[r²SCAN] Ag₄CrF₇ (P2₁): cell volume per atom = 14.0 Å³/atom